Ga-Zn-O in the amorphous phase (Ga:Zn at. ratio 1:1), Zn atom (neighbours O at 1.91, 1.95 and 2.04 Å; H at 1.60 Å; nearest metal Zn at 2.69 Å; 1.6 Å from the defect) at interstitial H (charge -1; as H on metal; nearest metals Zn at 1.6 Å, Zn at 1.7 Å, Ga at 2.8 Å, Ga at 3.3 Å and Zn at 3.4 Å); LAK ΔSCF on r2SCAN geometries (remark: not checked against measurements; a learned potential made the glass; usually not the lowest form at this charge; includes a lasting rearrangement of the glass; without the cell's charged background, about 0.2 eV higher per unit of positive charge); XPS chemical shift ΔE_b of the Zn 2p level relative to its mean in the defect-free film: 0.02 eV
In-Zn-O in the amorphous phase (In:Zn at. ratio 1:2), Zn atom (neighbours O at 1.92, 1.93 and 1.95 Å; H at 1.68 Å; nearest metal In at 2.99 Å; 1.68 Å from the defect) at an O vacancy holding two H (charge 0; as two H on metals; the missing O was bonded to 2 In and 1 Zn; nearest metals Zn at 1.8 Å, In at 1.9 Å, In at 2.4 Å, In at 3.1 Å and Zn at 3.6 Å); HSE06 ΔSCF on r2SCAN geometries (remark: not checked against measurements; a learned potential made the glass); XPS chemical shift ΔE_b of the Zn 2p level relative to its mean in the defect-free film: 0.37 eV
In-Zn-O in the amorphous phase (In:Zn at. ratio 2:1), Zn atom (neighbours O at 1.95, 1.97, 2.01 and 2.14 Å; nearest metal In at 3.12 Å), pristine structure from quench run 7; r2SCAN ΔSCF (remark: not checked against measurements; a learned potential made the glass); XPS chemical shift ΔE_b of the Zn 2p level relative to its mean in the defect-free film: 0.10 eV
In-Zn-O in the amorphous phase (In:Zn at. ratio 1:5), Zn atom (neighbours O at 1.97, 2.01 and 2.03 Å; H at 1.67 Å; nearest metal Zn at 2.67 Å; 1.67 Å from the defect) at an O vacancy holding one H (charge +1; as H on metal; the missing O was bonded to 4 Zn; nearest metals Zn at 1.9 Å, Zn at 2.0 Å, Zn at 2.2 Å, Zn at 2.3 Å and Zn at 2.7 Å); LAK ΔSCF on r2SCAN geometries (remark: not checked against measurements; a learned potential made the glass; without the cell's charged background, about 0.2 eV higher per unit of positive charge); XPS chemical shift ΔE_b of the Zn 2p level relative to its mean in the defect-free film: 0.36 eV